## ordered In₀.₈Ga₀.₂P₀.₆As₀.₄ [#44], (100) face, 8.3 Å slab
DFT-r2SCAN results
average nearest-neighbour interatomic distance: 2.481 angstrom
geometric slab thickness excluding atomic radii: 7.092 angstrom
smallest interatomic separation: 2.324 angstrom

## KNa2P [Pmmn], (100) surface, 14.7 Å film
DFT-HSE06 results
average nearest-neighbour interatomic distance: 2.973 angstrom
geometric slab thickness excluding atomic radii: 12.54 angstrom
smallest interatomic separation: 2.746 angstrom

## ordered Mg₀.₅Zn₀.₅O [#51], (100) face, 10.6 Å slab
DFT-HSE06 results
average nearest-neighbour interatomic distance: 2.100 angstrom
geometric slab thickness excluding atomic radii: 8.546 angstrom
smallest interatomic separation: 2.064 angstrom

## WReS₂Se₂ [#8], 2D sheet, 2-layer-thick film
r²SCAN+D3(BJ) results
average nearest-neighbour interatomic distance: 2.424 angstrom
thickness t measured between outermost atomic centres: 9.840 angstrom
average layer-to-layer distance: 6.411 angstrom